Formula  Space group  Case  Method  Result
LiCd2AlO4  No. 121  at the lattice parameters of LiZn2AlO4  PBEsol  lowest optical phonon at the zone centre (negative if imaginary) 95.61 cm⁻¹; mean electronic relative permittivity 4.221; long-wavelength refractive index (mean over directions) 2.055; birefringence (extraordinary less ordinary index) 0.018
ordered AlP0.75As0.25  No. 121  under uniaxial strain of -1.2% in the [001] direction  LDA  energy relative to the unstrained cell 0.773 meV/atom; uniaxial stress, positive in tension -0.958 GPa